Computed values

RPA@r2SCAN gives orthorhombic Nb-Ru compound Nb3Ru [#71] an E_f of -0.21 eV/atom.